Computed values

Crystal & Space group & Case & Functional & Remark & Result \\
\hline
hydroxylated monoclinic HfO$_{2}$($\bar{1}$11) surface (2.3 terminal OH/nm², 2.3 bridging OH/nm²) & - & O atom (bonded to Ru; one of 2 alike) of intact adsorbed RuO4, 0.76 nm⁻² coverage & r2SCAN ΔSCF on r2SCAN+rVV10 geometries & its lab check passed, but had no case like this; less sure, as electrons probably drifted into a level that the hole pulls down & O 1s XPS binding energy referred to the vacuum level of the surface before adsorption and calibrated to a single measured peak 536.16 eV; O 1s binding energy shift relative to the substrate peak 0.95 eV; ΔBE_final(O 1s) vs. substrate peak -1.25 eV \\
normal Hf-O bond near the interface of a-HfO$_{2}$ on a-InGa$_{3}$Zn$_{2}$O$_{8}$ & - & 1.6 Å into the amorphous HfO2 from interface 2, total charge 0, reaction: Hf-O + HF → Hf-F + H-O & HISS & one path at one site in one model; not checked against measurements & E$_{FS}$ relative to neutral site + HF(g) -0.37 eV \\
gas-phase reaction Al(CH3CH(CH2)CH3)3 → Al(CH3CH(CH2)CH3)2(CH3) + CH3CHCH2 & - & - & transition-state theory on ωB97M(2)//PBE0-D3(BJ) with Lindemann falloff & the same calculation in ωB97M-V missed its lab check on main-group rates & log10 of the rate constant in s⁻¹ at 300 °C in 100 Pa of N$_{2}$ -1.2 \\
a-SiO$_{2}$ (4.1 OH/nm²) & - & reaction O-H* + Ru(acac)2(CO)2 → O-Ru(acac)(CO)2* + Hacac (Ru(acac)2(CO)2 = bis(acetylacetonato)dicarbonylruthenium) at a full inhibitor layer of bis(dimethylamino)dimethylsilane (bound by SiMe2(NMe2)2 + H* → SiC4H12N* + C2H7N; 2.1 per nm²), less one molecule per cell,, supercell area of 1.45 nm² & r2SCAN+rVV10 & one patch of a glass that a learned potential made; the reference layer relaxed to a lower form; the slab has a lower form & shorter reacting H-O distance at the transition state 1.03 Å; longer forming-or-breaking H-O distance at the TS 1.45 Å; transition-state Ru···O separation, minimum of 3 reacting pairs 2.06 Å; transition-state Ru···O separation, maximum of 3 reacting pairs 2.96 Å \\
Ir(111) with adsorbed TaCl$_{5}$ and no other surface species or termination layer & - & molecular adsorption, coverage 0.98 nm⁻² & r2SCAN+rVV10 & - & net charge of the adsorbed species by Bader partitioning -0.22 e; work function change upon adsorption 0.05 eV \\
gas-phase dissociation RuEt(CO)2⁺ → Ru(CO)2 + C2H5⁺ & - & - & ωB97M-V//ωB97X-D3(BJ) & not checked against measurements & energy of dissociation at 0 K 3.63 eV \\
W & Im$\bar{3}$m & biaxial tension, ε$_{xx}$ = ε$_{yy}$, σ$_{zz}$ = 0, z ⊥ (110) & r²SCAN & - & E$_{strain}$ at 0.8% biaxial strain 3.6 meV per atom; E$_{strain}$ at 2% biaxial strain 21.5 meV per atom; E$_{strain}$ at 4% biaxial strain 79.7 meV per atom; E$_{strain}$ at 6% biaxial strain 166.5 meV per atom; E$_{strain}$ at 8% biaxial strain 273.4 meV per atom \\
amorphous In$_{2}$O$_{3}$ & - & O atom (bonded to 4 In; 3.09 Å from the defect) at interstitial H (charge -1; as a hydroxyl; nearest metals In at 2.6 Å, In at 2.7 Å, In at 2.8 Å, In at 2.9 Å and In at 2.9 Å) & r²SCAN & not checked against measurements; a learned potential made the glass; it may ionize in a larger cell; metals trap two of the electrons, and in HSE06 such forms are almost never as stable as charge +1; includes a lasting rearrangement of the glass; without the cell's charged background, about 0.2 eV higher per unit of positive charge; with the core hole its sign may differ & O 1s binding energy shift in the initial-state approximation, relative to the O mean in the pristine film 0.29 eV; initial-state contribution to the O 1s binding energy shift, referenced to the same atom with no defect present -0.19 eV \\
non-crystalline InGaZnO$_{4}$ formed by cooling at 3 kelvin per picosecond & - & O atom (bonded to 2 In and 2 Ga; 2.78 Å from the defect) at an O vacancy holding one H (charge -1; as H on metal; the missing O was bonded to 3 Ga; nearest metals Ga at 1.9 Å, Ga at 2.4 Å, Ga at 2.5 Å, Ga at 2.7 Å and Zn at 3.4 Å) & HSE06 on r2SCAN geometries & such values missed their lab check; a learned potential made the glass; it may ionize in a larger cell; metals trap two of the electrons, and in HSE06 such forms are almost never as stable as charge +1 & NQCC C_Q for ¹⁷O 3.78 MHz \\
AgPbY & P$\bar{6}$2m & r²SCAN geometry & r²SCAN & - & ballistic conductance per unit area across the (0001) plane 0.0886 ×10¹⁵ S/m²; ballistic conductance per unit area across the (10$\bar{1}$0) plane 0.0513 ×10¹⁵ S/m²; ballistic conductance per unit area across the (11$\bar{2}$0) plane 0.0509 ×10¹⁵ S/m²; ballistic conductance per unit area across the (10$\bar{1}$1) plane 0.0820 ×10¹⁵ S/m² \\
unsupported (110) slab of rutile SnO$_{2}$ (space group P42/mnm) containing 4 cation layers & - & 2 × (NH in place of O) per 43 Å² on each face, 2×1 supercell & r2SCAN+rVV10 & not checked against measurements & separation of cation layers 1 and 2 (layer 1 outermost, mean of the two faces) 3.376 Å; separation of cation layers 2 and 3 (layer 1 outermost, mean of the two faces) 3.359 Å \\
ZrO$_{2}$:Ge (P21/c monoclinic, Ge on 12.5% of cation sites) with the dopants filling neighbouring cation layers in turn, the layers normal to the b axis of the polar phase & - & Zr$_{28}$Ge$_{4}$O$_{64}$ supercell, zero stress & r2SCAN+rVV10 & not checked against measurements; the monoclinic phase is strongly distorted & direction-averaged optical permittivity 4.78 \\
clean (010) face of orthorhombic NiSi (Pnma, shortest axis b) & - & C atom (in C8H13Pt; bonded to H, 2 C and Pt; one of 4 alike) of reacted Pt(MeCp)Me3 (split into C8H13Pt (on Si) and CH3 (on Si)), 0.89 nm⁻² coverage & PBEsol ΔSCF on r2SCAN+rVV10 geometries & its lab check passed, but had no case like this; the thin slab distorts; the surface is metastable, as it has a lower form; other products may be lower; the hole is probably overscreened in this small cell; a charge-transfer final state, so the main line may lie higher & BE(C 1s) relative to the Fermi edge with single-line experimental calibration 284.74 eV \\
a-InGaZnO (In:Ga:Zn = 1:4:1) & - & O atom (neighbours In at 2.01 Å (which has 5 O), In at 2.05 Å (5 O), In at 2.25 Å (5 O); 2.59 Å from the defect) at an O vacancy (charge +1; the missing O was bonded to 3 In and 1 Ga; nearest metals Ga at 1.9 Å, In at 2.3 Å, In at 2.6 Å, In at 2.6 Å and Ga at 3.2 Å) & r²SCAN & not checked against measurements; a learned potential made the glass; this form is never the stable one in HSE06 & Fermi contact coupling A$_{iso}$ of ¹⁷O -41.8 MHz; smallest-magnitude principal component of the oxygen-17 hyperfine interaction -30.2 MHz; ¹⁷O hyperfine coupling A$_{yy}$ (intermediate-magnitude principal value) -30.9 MHz; principal ¹⁷O HFCC (largest in magnitude) -64.4 MHz \\
bulk GaAs (F-43m) in which 3.12% of the arsenic sites are occupied by silicon (impurity density 6.9×10²⁰ cm⁻³) & - & periodically repeated neutral dopants, lattice constants fixed at the undoped r2SCAN values, no SOC & TASK on r2SCAN geometries & not checked against measurements & impurity scattering potential for holes (rms matrix element times cell volume) at q = 0.55 Å⁻¹ and 0.27 eV from the valence band edge 65 eV Å³ \\
bare (0001) face of ruthenium & - & reaction Hf(NMe2)4 → C8H23HfN4* + H* (by C-H scission; Hf(NMe2)4 = tetrakis(dimethylamido)hafnium) at a full inhibitor layer of pyridine (bound by pyridine → pyridine*; 2.5 per nm²), 1.57 nm² periodic slab, gas held at 10 Pa & transition-state theory on optB88-vdW//r2SCAN+rVV10 & not checked against measurements; an unconfirmed saddle; assumes that the H is carried off; the inhibitors move aside, over an unknown barrier; with estimated vibrations & log10 of the net turnover frequency in s⁻¹ at 150 °C, neglecting competing reactions -4.3; log10 of the net turnover frequency in s⁻¹ at 250 °C, neglecting competing reactions -4.8; log10 of the net turnover frequency in s⁻¹ at 350 °C, neglecting competing reactions -5.1 \\
initially clean β-Si$_{3}$N$_{4}$(10$\bar{1}$0) with 4.5 Cl/nm² adsorbed & - & cell area 1.32 nm² & RPBE//r2SCAN+rVV10 & a rebuilt layer, which a real surface needn't reach & vacuum potential energy step change from the unmodified surface, relative to the deep-slab potential 0.23 eV \\
diamond cubic Si & Fd-3m & Tc on Si's site, charge 0, spin 1/2, about D2d symmetry, nucleus: Tc with 4 Si at 2.37 Å, part of the defect and with the most spin & HSE06 & transition-metal guests' couplings missed their lab check; the orbital term is left out, and may be large & isotropic ⁹⁹Tc hyperfine coupling a -159 MHz; axial ⁹⁹Tc hyperfine coupling b (A∥ = a + 2b) 91.6 MHz \\
non-crystalline Al$_{2}$O$_{3}$ layer over a non-crystalline InGaZn$_{4}$O$_{7}$ underlayer & - & O atom (bonded to 1 H at 0.96 Å and 2 Al at 1.79 to 1.81 Å; bonded to the added H; 4.3 Å into the amorphous Al2O3 from the interface) at an O vacancy with added 2 H (charge +2; 1.4 Å into the amorphous Al2O3 from the interface) in a stack & PBEsol ΔSCF on HSE06 geometries & atoms' shifts narrowly missed their lab check; one small model of the interface; includes a wider rearrangement of the stack & XPS binding-energy shift of O 1s from the same atom's defect-free value 2.58 eV; O 1s chemical shift due to initial-state effects, relative to the same atom in the defect-free system 2.09 eV; core-hole screening contribution to the O 1s shift with respect to the same atom in the absence of the defect 0.49 eV \\
the gas-phase ion-pair formation e⁻ + Sn(vinyl)4 → Sn(vinyl)3⁺ + C2H3⁻ + e⁻ & - & - & PBE0-D3(BJ)//ωB97X-D3(BJ) & not checked against measurements & thermochemical reaction threshold ΔE(0 K) 8.78 eV \\
H$_{2}$ adsorbed on a silicon-terminated CoSi$_{2}$(111) slab precovered with 8.1 chlorine atoms per nm² & - & A = 1.12 nm² & optB88-vdW//rev-vdW-DF2 & the same calculation in rev-vdW-DF2 missed its lab check on clean surfaces; the surface itself rearranges & adsorption energy ΔE$_{ads}$ (exothermic negative) -0.06 eV; change in adsorption energy relative to the clean surface (positive = weaker binding) 0.01 eV \\
wurtzite ZnO co-doped with Na (16.7% of cation sites) and Ga (16.7% of cation sites) & - & relaxed lattice parameters and positions (zero stress), one Zn$_{32}$Na$_{8}$Ga$_{8}$O$_{48}$ SQS, no configurational averaging & HSE06 & not checked against measurements & unit-cell edge length a 3.298 Å; unit-cell parameter c 5.259 Å \\
gas-phase dissociative electron attachment e⁻ + ZnMe(SMe) → Zn(SMe)⁻ + CH3 & - & - & r2SCAN-D4//ωB97X-D3(BJ) & not checked against measurements & thermochemical reaction threshold ΔE(0 K) 1.33 eV \\
aqueous conversion of [In(C6H4O2)(OH)(H2O)3] (octahedral, singlet, ligand bound by 2 phenolic O) to [In(C6H4O2)(OH)(H2O)4] (pentagonal bipyramidal, singlet, ligand bound by 2 phenolic O) & - & balanced by liquid water; ligand, in any protonation state: catecholate & LC-ωPBE-D3(BJ)/SMD//B3LYP-D4 with no outer waters & not checked against measurements & standard Gibbs energy change (ΔG°, 25 °C) 28.8 kJ mol⁻¹ \\
N transfer from adsorbed NHN to the Hf/N-terminated HfN(100) surface to give NH* and N* & - & - & harmonic transition-state theory on optB88-vdW//rev-vdW-DF2 & the same calculation in rev-vdW-DF2 missed its lab check on barriers; the program warned about an electronic state; only an estimate, as no saddle converged & base-10 logarithm of the forward reaction rate constant in s⁻¹ at 200 °C 2.2; base-10 logarithm of the forward reaction rate constant in s⁻¹ at 300 °C 4.2; base-10 logarithm of the forward reaction rate constant in s⁻¹ at 400 °C 5.5; log10 of the reverse reaction rate per site in s⁻¹ at unit coverages and 300 °C 3.2 \\
gas-phase reaction TaF4(hmds) → TaF4 + hmds & - & hmds: bis(trimethylsilyl)amido & PBE0-D3(BJ) & not checked against measurements & bond dissociation enthalpy, ΔH_298 428.3 kJ mol⁻¹; reaction entropy at 298 K and 1 bar 229 J/(mol K) \\
WO$_{3}$(001) (monoclinic, clean surface) & - & ordered monolayer of the phosphonic acid C10H6F17O3P (R-PO(OH)2 → RPO3H* + H*, R = 1H,1H,2H,2H-perfluorodecyl, H* on a surface anion), 3.69 molecules/nm², 2 per cell & optB88-vdW on rev-vdW-DF2 geometries & not checked against measurements; protons moved, so the layer isn't quite the equation's product & reaction energy per molecule relative to the uncoated surface and gas-phase molecules (negative = favorable) -3.26 eV \\
substrate-free alpha-Al$_{2}$O$_{3}$ film (R$\bar{3}$c corundum) with (0001) orientation and 8 layers of cations & - & orientation given for a 4.8 × 4.8 × 13.0 Å bulk cell, each surface carrying 1 adsorbed HCl per 20 Å² & one-shot HSE06 on r2SCAN+rVV10 orbitals and geometries & this method missed its lab check; sensitive to the arrangement of H; the k-mesh can miss a band edge & bulk-referenced ionization potential (average of the two surfaces) 10.14 eV \\
MoHCp(CO)3 adsorbed on Mo(110) & - & - & detailed balance with unit sticking on optB88-vdW//rev-vdW-DF2 & the same calculation in rev-vdW-DF2 missed its lab check on binding energies; some starts fell apart, so it may be short-lived & log10 k$_{des}$(200 °C) in s⁻¹ -35.4; log10 k$_{des}$(300 °C) in s⁻¹ -25.6; log10 k$_{des}$(400 °C) in s⁻¹ -18.8 \\
AlCl* and CH$_{3}$CH(CH$_{2}$)CH$_{3}$* formation from Al(CH$_{3}$CH(CH$_{2}$)CH$_{3}$)Cl* on the NiAl(110) surface terminated by aluminum and nickel & - & - & r2SCAN+rVV10//rev-vdW-DF2 & the same calculation in rev-vdW-DF2 missed its lab check & reaction barrier measured from the adsorbed reactant 0.65 eV \\
zinc blende AsGa & - & Ga-site Er (ErGa), electrically neutral, 1x10^20 defects/cc & PBEsol (partly with r2SCAN force constants) + T-matrix and Boltzmann transport & the same calculation in r2SCAN missed its lab check; from a small supercell, whose images affect the defect strongly & defect contribution to the mean phonon scattering rate at 0.5 THz 0.26 ns⁻¹; defect contribution to the mean phonon scattering rate at 1 THz 21 ns⁻¹; defect contribution to the mean phonon scattering rate at 1.5 THz 76 ns⁻¹; defect contribution to the mean phonon scattering rate at 2 THz 87 ns⁻¹; defect contribution to the mean phonon scattering rate at 3 THz 50 ns⁻¹; defect contribution to the mean phonon scattering rate at 4 THz 8.8 ns⁻¹ \\
4H-CSi & - & C-site F (FC), 4H phase, F displaced from the C h site on relaxation, +1 charge state, without scattering by free carriers, isotropic average & r2SCAN + T-matrix and Boltzmann transport & this method missed its lab check on dopants that give free carriers; the defect's scattering is probably a little low & phonon thermal conductivity at 300 K and a defect density of 1 × 10¹⁷ cm⁻³ 426 W/m·K; lattice component of the thermal conductivity at 300 K with 1 × 10¹⁸ defects per cm³ 407 W/m·K; lattice thermal conductivity κ$_{l}$ (300 K, 1e19 defects/cm³) 315 W/m·K; 300 K lattice thermal conductivity at a defect density of 1E20 cm-3 164 W/m·K \\